Simulation summary

HSE06-D3(BJ)//r2SCAN+rVV10 predicts that tetrakis(ethylmethylamido)hafnium adsorbed on a full inhibitor layer of (dimethylamino)trimethylsilane (bound by SiMe3(NMe2) + H* → SiC3H9* + C2H7N; 2.8 per nm²) on amorphous SiO2 with 4.1 OH per nm² (1.45 nm² cell) (remark: not checked against measurements; one patch of a glass that a learned potential made; the slab has a lower form) has a molecular adsorption energy (negative if bound) of -0.77 eV. ωB97X-D3(BJ) gives gaseous BMe2(SiCl3)⁻ (doublet, anion of: dimethyl(trichlorosilyl)borane) a zero-point energy of 2.235 eV. r2SCAN gives an O vacancy holding one H in amorphous In2O3 (remark: a learned potential made the glass; not checked against measurements; in r2SCAN it would probably ionise first at some sites) a standard deviation over sites of the lowest single-hop barrier (charge +1, from H on metal to a hydroxyl) of 0.28 eV. r2SCAN predicts that W (wolfram) (Im$\bar{3}$m, cubic) (under (110)[1$\bar{1}$1] shear, all other stress components relaxed) has a true shear stress (at 21% shear strain) of 18.4 GPa. PBEsol gives Al at the Ir(111)/β-Si$_{3}$N$_{4}$(0001) coincidence interface (1 solute per 1.60 nm², 25:3 surface unit cell match, twist angle 30°, Si$_{3}$N$_{4}$ strain 3.2% and 3.2%) (remark: not checked against measurements; an idealized interface, with no sites tried inside the Si3N4) a segregation energy from a substitutional site in bulk Ir (negative if bound) (most stable site) of -0.66 eV. HSE06 on r2SCAN geometries predicts that an O atom (bonded to 1 In and 2 Ga; 3.51 Å from the defect) at an O vacancy holding one H (charge +1; as H on metal; the missing O was bonded to 3 In; nearest metals In at 1.9 Å, In at 2.1 Å, In at 2.1 Å, Zn at 3.2 Å and Zn at 3.4 Å) in amorphous InGaZnO4 of low density (4.75 g/cm³) (remark: such values missed their lab check; a learned potential made the glass) has a quadrupole coupling C_Q of ¹⁷O of 5.45 MHz. rev-vdW-DF2 predicts that the Al-terminated Al$_{3}$Ti(110) slab with Sb substituted at one Al site 1.1 Å below the surface has a height of Sb above the clean surface's top atoms of -0.85 Å, a displacement of Sb from the lattice site of 0.26 Å, a distance from Sb to the nearest Ti of 2.70 Å, a distance from Sb to the nearest Al of 2.86 Å, a Bader charge of Sb of -1.24 e and a largest displacement of a host atom of 0.19 Å. r2SCAN gives an O atom (bonded to 1 In and 3 Zn; 3.83 Å from the defect) at interstitial H (charge +1; as a hydroxyl; nearest metals Zn at 2.5 Å, Zn at 2.5 Å, Zn at 2.6 Å, Zn at 2.6 Å and Zn at 2.6 Å) in amorphous In-Zn-O with In:Zn = 1:3 (remark: not checked against measurements; a learned potential made the glass; includes a lasting rearrangement of the glass; without the cell's charged background, about 0.2 eV higher per unit of positive charge; with the core hole its sign may differ) an initial-state O 1s binding-energy shift (relative to its element's mean in the defect-free film) of 0.05 eV and an initial-state O 1s binding-energy shift (relative to the same atom without the defect) of -0.12 eV. r2SCAN gives a Ga atom (bonded to 4 O; 2.76 Å from the defect) at interstitial H (charge -1; as a hydroxyl; nearest metals Ga at 2.4 Å, Zn at 2.4 Å, Ga at 2.7 Å, Ga at 2.8 Å and Ga at 2.8 Å) in amorphous Ga-Zn-O with Ga:Zn = 1:1 (remark: not checked against measurements; a learned potential made the glass; metals trap two of the electrons, and in HSE06 such forms are almost never as stable as charge +1; includes a lasting rearrangement of the glass; without the cell's charged background, about 0.2 eV higher per unit of positive charge; with the core hole its sign may differ) an initial-state Ga 1s binding-energy shift (relative to its element's mean in the defect-free film) of -0.10 eV and an initial-state Ga 1s binding-energy shift (relative to the same atom without the defect) of 0.21 eV. r2SCAN+rVV10 predicts that Ge(111):H (one H per top Ge atom) after 0.8 nm⁻² of the H is displaced by I (lateral cell area of 1.25 nm²) (remark: this method missed its lab check on level shifts) has a shift of the vacuum level from the unmodified surface (against the potential deep in the slab) of 0.27 eV. HSE06 predicts that wurtzite GaN co-doped with Zn (33.3% of cation sites) and Ta (16.7% of cation sites) (0 GPa, Ga$_{24}$Zn$_{16}$Ta$_{8}$N$_{48}$ quasirandom supercell, single configuration, one polar domain) (remark: not checked against measurements) has a piezoelectric constant e33 of 1.21 C/m², a piezoelectric constant e31 of -0.36 C/m², a piezoelectric constant e15 of -0.15 C/m² and a piezoelectric constant e31,f of a clamped film of -0.85 C/m². r2SCAN gives tin-doped HfO$_{2}$ in the polar Pca2_1 phase, Sn on 18.8% of cation sites (cell and ions relaxed to zero stress, single Hf$_{26}$Sn$_{6}$O$_{64}$ SQS cell, single-domain state, 1 along the long axis, 3 along P measured from the fluorite phase) (remark: not checked against measurements) a piezoelectric constant e33 of -2.53 C/m², a piezoelectric constant e31 of -4.28 C/m², a piezoelectric constant e32 of -2.18 C/m², a piezoelectric constant e15 of -0.72 C/m² and a piezoelectric constant e24 of 0.28 C/m². scalar-relativistic Hartree-Fock predicts that the lithium–potassium neutral-atom pair in isolation (lowest state found, referenced to the free atoms) (remark: not checked against measurements) has an interaction energy (0.25 Å apart) of 957.0 eV, an interaction energy (0.3 Å apart) of 660.4 eV, an interaction energy (0.35 Å apart) of 466.6 eV, an interaction energy (0.4 Å apart) of 337.5 eV, an interaction energy (0.45 Å apart) of 250.4 eV and an interaction energy (0.5 Å apart) of 190.7 eV. transition-state theory on ωB97M-V//r2SCAN+rVV10 predicts that the reaction [C6H6N]* + HfCp2Me2 → Me* + [C6H6N]Hf(C5H5)2Me (HfCp2Me2 = bis(cyclopentadienyl)dimethylhafnium) at a full inhibitor layer of aniline (bound by aniline + OH* → C6H6N* + H2O; 4.2 per nm²) on a-HfO$_{2}$ with a surface OH coverage of 6.7 per nm² (10 Pa gas pressure, 1.19 nm² cell) (remark: not checked against measurements; one patch of a glass that a learned potential made; with estimated vibrations) has a log10 of the net rate per site in s⁻¹, ignoring competing reactions (150 °C) of -17.9, a log10 of the net rate per site in s⁻¹, ignoring competing reactions (250 °C) of -15.0 and a log10 of the net rate per site in s⁻¹, ignoring competing reactions (350 °C) of -13.0. PBEsol + Landauer transport gives the stacking fault on (1 1 0) with displacement vector 1/4[1 -1 1] in C11b MoSi2 (remark: the same calculation in r2SCAN missed its lab check on pure metals' clean boundaries; sensitive to the cell, as the crystal has few channels) a specific resistance of 36.7 fΩ m², a mean electron reflection probability of 81.7 % and a Landauer conductance per area of 0.02224 ×10¹⁵ S/m². CCSD(T)//ωB97X-D3(BJ) gives the electron-induced heterolytic cleavage TiCl(OH)$_{3}$ → Ti(OH)$_{3}$⁺ + Cl⁻ in the gas phase (remark: not checked against measurements; some of this molecule's thresholds have a large triples correction) a thermochemical threshold energy at 0 K of 8.09 eV. HSE06 gives interstitial Li ($\mathrm{Li_{i}}$) in A-lanthanum(III) oxide (remark: this charge state isn't settled) a distance from the Li atom to its nearest neighbour, O (charge -1) of 2.27 Å. r2SCAN with semicore states gives an O atom (bonded to 2 Ga and 1 Zn at 1.81 to 2.07 Å) (the higher in coupling of 2 such) in amorphous multicomponent oxide with In, Ga and Zn cations in a mole ratio of 1:3:2 (quenched structure 7, no defects) (remark: such values missed their lab check; a learned potential made the glass) a quadrupole coupling C_Q of ¹⁷O of 5.33 MHz. r2SCAN gives an ordered alloy formed by replacing 1 out of every 8 Al atoms with B in AlN (aluminium nitride) (P6$_{3}$mc, hexagonal) (WZ structure, P3m1 Al$_{7}$BN$_{8}$ cell, charge state q = 0, (10$\bar{1}$0)[$\bar{1}$2$\bar{1}$0] shear loading, other σ$_{ij}$ = 0) (remark: past the peak, where the crystal may have given way) a volume change (at 13% shear strain) of 2.1 %. RPBE predicts that B2 ScRu (Pm-3m) (remark: not checked against measurements) has a Fermi surface area summed over both spins of 47.4 Å⁻², a mean Fermi velocity of 6.80 ×10⁵ m/s and a density of states at the Fermi level of 0.967 states/(eV atom). r2SCAN gives a Mg-for-Ge substitution (MgGe) in GeSi$_{3}$ (P$\bar{4}$m2, tetragonal) (chemically ordered alloy) (remark: may be far off, from a poor partition) a Bader charge of the Mg atom (defect charge -1) of 1.51 e and a Bader charge of the Mg atom (defect charge -2) of 1.53 e. HSE06 ΔSCF on r2SCAN geometries predicts that a Zn atom (with a share of the trapped electrons; neighbours O at 1.94, 1.98 and 2.02 Å; nearest metal In at 2.80 Å; 2.51 Å from the defect) at interstitial H (charge -1; as a hydroxyl; nearest metals In at 2.3 Å, Zn at 2.4 Å, In at 2.5 Å, Zn at 2.5 Å and In at 2.7 Å) in amorphous multicomponent oxide with In, Ga and Zn cations in a mole ratio of 4:1:1 (remark: not checked against measurements; a learned potential made the glass; it may ionize in a larger cell; metals trap two of the electrons, and in HSE06 such forms are almost never as stable as charge +1; without the cell's charged background, about 0.2 eV higher per unit of positive charge) has a core-level Zn 2p binding-energy shift (relative to its element's mean in the defect-free film) of -0.51 eV. HSE06 on r2SCAN+rVV10 geometries gives Ni-doped monoclinic Hf$_{0.5}$Zr$_{0.5}$O$_{2}$ (P21/c) with Ni on 9.38% of cation sites and charge-compensating vacancies on 4.69% of O sites (relaxed lattice parameters and positions (zero stress), one Zr$_{15}$Hf$_{14}$Ni$_{3}$O$_{61}$ SQS, no configurational averaging) (remark: not checked against measurements) a highest filled level relative to the polar Pca21 phase's (aligned at the anions) of -0.14 eV and a lowest empty level relative to the polar Pca21 phase's (aligned at the anions) of 0.15 eV. r2SCAN+rVV10 on rev-vdW-DF2 geometries gives an ordered monolayer of the thiol C12H26S (R-SH → RS* + ½ H2, R = dodecyl) on (111) face of bare copper (1-molecule cell, 4.55 molecules/nm²) (remark: not checked against measurements) a work function of the uncoated surface of 4.96 eV. r2SCAN+rVV10 gives adsorbed SiF$_{2}$ on the clean (001) surface of C54-TiSi$_{2}$ (molecularly adsorbed at 0.64 per nm²) (remark: the thin slab distorts; the surface is metastable, as it has a lower form; a bond of the surface opens) a deformation energy of the surface of 0.35 eV, a deformation energy of the adsorbate of 0.20 eV, an interaction energy of the deformed adsorbate and surface of -3.20 eV, a nonlocal dispersion term of the adsorption energy of -0.21 eV, a zero-point energy change on adsorption of 0.06 eV and a highest harmonic wavenumber of the adsorbate of 870 cm-1. HSE06 predicts that wurtzite AlN with Hf on 8.33% of the cation sites and C on 8.33% of the anion sites (stress-free, one quasi-random Al44Hf4C4N44 cell) (remark: not checked against measurements) has a lattice constant a of 3.176 Å and a lattice constant c of 4.939 Å. PBEsol (partly with r2SCAN force constants) + T-matrix and Boltzmann transport gives interstitial Cl ($\mathrm{Cl_{i}}$) in diamond (carbon) (q = +1, without phonon-carrier scattering) (remark: the same calculation in r2SCAN missed its lab check on dopants that give free carriers; rough, as it's largely extrapolated to long waves; from a small supercell, whose images affect the defect strongly) a lattice thermal conductivity at 300 K (1e21 defects/cm³) of 148 W/(m K). B2GP-PLYP-D3(BJ)//ωB97X-D3(BJ) gives the gas-phase DI process e⁻ + MgH(NH$_{2}$) → 2e⁻ + MgH⁺ + NH$_{2}$ (remark: not checked against measurements) a thermochemical threshold energy at 0 K of 10.55 eV. rev-vdW-DF2 predicts that an adsorbate layer of NO on RuAl(100) with Al termination (simulation cell of 1.07 nm² in the surface plane) (remark: not checked against measurements) has a mean adsorption energy per adsorbate (negative if bound) (0.9 per nm²) of -3.30 eV and a mean adsorption energy per adsorbate (negative if bound) (1.9 per nm²) of -3.33 eV. ωB97X-D3(BJ) predicts that gaseous SnHMe⁻ (doublet, anion of: hydrido(methyl)tin) has a Sn-H distance (center to ligand) of 1.804 Å, a Sn-C distance of 2.244 Å and a C-Sn-H angle of 93 degrees. PBEsol ΔSCF on r2SCAN+rVV10 geometries gives an F atom (in F2N; bonded to N; one of 2 alike) of reacted NF3 (split into F2N (on Ge) and F (on Si)) on Si0.5Ge0.5(100)-(2×1), with one H on each dimer atom (coverage 0.82 per nm²) (remark: one random arrangement of the alloy; other products may be lower; less sure, as electrons probably drifted into a level that the hole pulls down) a core-level F 1s binding energy (from the vacuum level of the adsorbate-free surface, calibrated to one measured line) of 690.47 eV. r2SCAN gives Mo diffusing interstitially in AlTi$_{2}$C (P6$_{3}$/mmc, hexagonal) a magnetic moment of Mo (at the transition state) of 0.0 μB, a relaxation volume (at the transition state) of 13.1 Å³, a shortest Mo-Al distance (at the transition state) of 2.40 Å and a shortest Mo-Ti distance (at the transition state) of 2.65 Å.